Calculated properties

According to DFT-r2SCAN, Ca₂Au₃Al₄Si₂ [Cmmm] has a dip position in the reflection spectrum of 520 nm and a reflectivity at the bottom of the spectral dip of 33 %.
At the DFT-r2SCAN level, CuGe₃P₄ [Pmn2₁] shows an elastic stiffness constant C44 of 39.1 GPa, an elastic stiffness constant C55 of 48.9 GPa and an elastic stiffness constant C66 of 55.3 GPa.
At the r2SCAN+rVV10 level, RbPbAs [P3m1] shows a heat of formation of -0.44 eV/atom.
According to r2SCAN+rVV10, La4N2Br [R-3m] has a shortest La–N distance of 2.53 Å and a shortest La–Br distance of 3.23 Å.